Formula & Space group & System & Method & Remark & Result \\
\hline
Al(C$_2$H$_5$)$_2$(acac) on RuAl(110) terminated by both Al and Ru & - & acac: acetylacetonate & optB88-vdW//rev-vdW-DF2 & the same calculation in rev-vdW-DF2 missed its lab check on binding energies & ΔG$_{ads}$ (harmonic approximation, 200 °C, 10 Pa) -0.79 eV; ΔG$_{ads}$ (harmonic approximation, 300 °C, 10 Pa) -0.44 eV; ΔG$_{ads}$ (harmonic approximation, 400 °C, 10 Pa) -0.10 eV \\
α-cristobalite SiO$_2$(101) with a single-silanol density of 4.9 nm⁻² & - & band of the skeletal bend at B bonded to two Cl and O (one mode per cell) at the reacting site after the step O-H* + BCl3 → O-BCl2* + HCl, 1.6 nm² surface cell & rev-vdW-DF2 & not checked against measurements; the product may have lower forms; less sure, as it couples to atoms that were held & IR intensity per cell with the field normal to the surface 0.3 km/mol \\
Si dangling bond (backed by two O and one Si) with P in place of the Si near the interface of SiO2 on Si(111) & - & 1.4 angstroms inside the SiO$_2$ (amorphous) from interface 1 & HSE06 & one site in one model; this method missed its lab check & isotropic P$\bar{3}$1 hyperfine coupling of the atom with the largest spin density, charge state -1 103.0 MHz \\
diamond cubic Si & Fd$\bar{3}$m & nearest-neighbor Zn$_\text{Si}$–Bi$_\text{Si}$ pair, charge 0, spin 1/2, about Cs symmetry, nucleus: Si with 4 Si at 2.36 Å, 3.75 Å from the atom with the most spin, mean of 2 alike & r²SCAN on HSE06 geometries & probably depends on the cell's size; the isotropic part lacks core polarization & ²⁹Si isotropic hyperfine coupling constant -11.5 MHz; ²⁹Si dipolar hyperfine coupling T (A∥ = a$_{iso}$ + 2T) -3.92 MHz \\
Mo(110) (clean surface) & - & ordered monolayer of the thiol C6HF5S (R-SH → RS* + ½ H2, R = pentafluorophenyl), 2.86 molecules/nm², 1 per cell & r²SCAN+rVV10 on rev-vdW-DF2 geometries & not checked against measurements & work function of the bare surface 4.76 eV \\
4H-SiC & P63mc & B on Si's site next to Mg on Si's site, 4H polytype, charge +1, spin 1, on the quasi-cubic site of Si and the quasi-cubic site of Si, about C1 symmetry, nucleus: C with 3 Si at 1.86 to 1.87 Å and 1 Mg at 2.19 Å, 3.37 Å from the atom with the most spin & HSE06 & - & smallest-magnitude principal value of the ¹³C hyperfine tensor 2.48 MHz; ¹³C hyperfine tensor eigenvalue with the second-largest absolute value 3.80 MHz; ¹³C hyperfine tensor eigenvalue with the largest absolute value 64.0 MHz; core-polarization contribution to the ¹³C isotropic hyperfine coupling constant -23.9 MHz \\
H-containing amorphous SiOCN (11 at.% H, simulated as Si$_{40}$O$_{40}$N$_{18}$C$_{10}$H$_{14}$) & - & reaction Si-C + H2S → Si-SH + H-C of one molecule with one Si-C bond, at one 1.98 Å bond picked for a low transition state and for a low product, with the attacked Si bonded to 2 O, 1 N and 1 C, and the leaving C to 2 H and 2 Si at angles of 97°, 109° and 140° to the bond, in the product & r²SCAN+rVV10 & the glass is a bond-switching model & net Bader charge of the silicon atom under attack 3.09 e; QTAIM charge of the leaving C atom -0.81 e; Bader charge on the S atom of the molecule -0.64 e; transferred-H Bader charge 0.06 e \\
non-crystalline Ga-Zn oxide of metal composition Ga:Zn = 5:1 & - & O atom (bonded to 3 Ga and 1 Zn; 3.32 Å from the defect) at an O vacancy (charge +2; the missing O was bonded to 3 Ga; nearest metals Ga at 2.2 Å, Ga at 2.5 Å, Ga at 2.6 Å, Ga at 3.1 Å and Zn at 3.1 Å) & LAK on r²SCAN geometries & such values missed their lab check; a learned potential made the glass & ¹⁷O quadrupolar coupling constant C_Q 2.74 MHz \\
P on Si's site with added H near the interface of nitrided SiO2 on the polar faces of 4H-SiC & - & nitrided SiO$_2$/4H-SiC interface 1 (Si face, (0001)), 5.8 Å into the 4H-SiC & HISS & one site in one model; not checked against measurements & defect passivation energy (products minus reactants) for a molecular H$_2$ reservoir, with E$_F$ midway between the VBM and CBM of 4H-SiC 2.29 eV \\
zinc-blende GaAs & F-43m & C on As's site next to S on As's site, charge 0, Cs symmetry, local vibrational mode: the 3rd highest of 3, mainly a stretch of Ga-C & PBEsol at r²SCAN's lattice & - & harmonic frequency calculated in the 64-atom host supercell with one k-point 531 cm^-1 \\
non-crystalline In-Ga oxide of metal composition In:Ga = 3:1 & - & O atom (bonded to 4 In at 2.13 to 2.24 Å), quenched, defect-free, sample ID 7 & HSE06 on r²SCAN geometries & such values missed their lab check; a learned potential made the glass & ¹⁷O quadrupolar coupling constant C_Q 2.89 MHz \\
hydroxylated (001) face of anatase-phase TiO$_2$ bearing 4.7 terminal OH groups per square nanometer & - & C atom (in C3H6O; bonded to 3 H and C; one of 2 alike) of reacted acetone (turned into C3H7O2 (with OH from the slab, on Ti)), coverage 0.78 × 10¹⁴ cm⁻² & r²SCAN+rVV10 & the real surface's full reconstruction is left out; other products may be lower & carbon–hydrogen bond length 1.09 Å; internuclear distance of the carbon-carbon bond 1.52 Å; height along the surface normal, measured from the adsorbate-free slab's topmost heavy atom 2.3 Å \\